DFT results

formula, theory, minimum interfacial distance [Å], interface dipole [eV]
film of orthorhombic PtGe(101) on rhombohedral Al₂O₃(011̄2), r²SCAN+rVV10, 1.96, 0.669
film of tetragonal V₈N(100) on cubic ZrO₂(110), r²SCAN+rVV10, 1.95, 1.42
P63/mmc Ta2AlC(0001) on F-43m BN(110), r²SCAN+rVV10, 2.10, -0.155
film of fcc Al(111) on antifluorite Na₂Te(111), r²SCAN+rVV10, 2.94, 1.18